DFT results

Q: What does PET-OMAD-S (machine-learned potential) give for orthorhombic ordered Ge0.5Sn0.5 (Pmna, No. 53) (remark: metallic, and in good metals electrons carry most of the heat; the lattice part leaves out scattering by electrons, so may be too high)?
A: The κ_l,avg (300 K) is 6.787 W/m-K and the average lattice thermal conductivity of the isotopically pure crystal at 300 K is 6.998 W/m-K.

Q: What does optB88-vdW give for monoclinic NaLiZnGeSe4 (Pc, No. 7) (remark: doubtful: it includes the strain energy of another functional's geometry)?
A: The mixing energy relative to Li2ZnGeSe4 and Na2ZnGeSe4 in the Pc structure is 23.48 meV/atom.

Q: What does PBE0+SOC give for tetragonal RbIn4I5 (I4/m, No. 87)?
A: The calculated energy gap is 2.99 eV.

Task: estimate the r2SCAN+rVV10 result for orthorhombic ordered Cd0.4Mg0.6S0.6Se0.4 (Imm2, No. 44).
Answer: cell volume per atom 24.8 Å³ per atom